DFT results

crystal, space group, case, method, remark, maximum zone-center phonon frequency (no LO-TO splitting) [cm^-1]
KSr₄, "R-3m, #166", -, PBEsol, without LO-TO splitting, 103
Ag₂SbTi, "P4/mmm, #123", -, HSE06, without LO-TO splitting, 227
θ-NTa, -, "+1.5% biaxial strain parallel to (10-10), zero out-of-plane strain", r²SCAN, without LO-TO splitting, 510
Au2Ag2SnSb, I4mm, -, SevenNet-l3i5 (machine-learned potential), without LO-TO splitting, 127
Mg2Hg2Zn3Te7, R3m, -, PBEsol, without LO-TO splitting, 277
BiBr₂I₄Li₂Tl, "P1, #1", -, PBEsol, without LO-TO splitting, 233
AsBa₂KO₅, "Immm, #71", -, r²SCAN, without LO-TO splitting, 613
CFeSe₂Ta, "P3m1, #156", -, r2SCAN+D3(BJ), without LO-TO splitting, 634
MgZn4Se2Te3, R3m, on the lattice of MgCd4Se2Te3, PBEsol, without LO-TO splitting, 234
Ga₂MgTi, "P4/mmm, #123", -, PET-MAD-S 1.6 (machine-learned potential), without LO-TO splitting, 309
K₂O₃Pd, "C2/m, #12", -, r2SCAN+D3(BJ)-ATM, without LO-TO splitting, 524
Al₅CoY, "P4/mmm, #123", +2% uniaxial strain parallel to [100], r²SCAN, without LO-TO splitting, 399
H₆LaRh, "R-3m, #166", -, PET-OMAD-S (machine-learned potential), doubtful: it relaxed to a cell whose proportions differ from the given one's by over 8%; without LO-TO splitting, 2021
GaMg₃N, "Pm-3m, #221", -, r²SCAN, without LO-TO splitting, 506
Al₃Ge₂PtZr₃, "P-62m, #189", -, PET-OMat-S (machine-learned potential), without LO-TO splitting, 334
In3GaP3As, Amm2, -, PBEsol, without LO-TO splitting, 331
HfNb₅Pd₂, "Immm, #71", -2% isotropic strain within the (100) plane, r²SCAN, without LO-TO splitting, 233
TaPt, Cmcm, -, EAM (force field), without LO-TO splitting, 142
F₆K₂Zr, "P-31m, #162", -, r2SCAN+D3(BJ)-ATM, without LO-TO splitting, 577
η-AuSn₄, "Ccce, #68", -0.8% uniaxial strain parallel to [100], PBEsol, without LO-TO splitting, 141
Cd₃SeTe₅Zn₃, "P3m1, #156", +1% uniaxial strain parallel to [0001], HSE06, without LO-TO splitting, 215
BiSeCl, P63mc, -, vdW-DF-cx, without LO-TO splitting, 217
Ga₂MgSrZn, "I-4m2, #119", -0.75% isotropic strain within the (110) plane, PET-MAD-S 1.6 (machine-learned potential), without LO-TO splitting, 251
Cd5SSe3Te, R3m, -, PBEsol, without LO-TO splitting, 273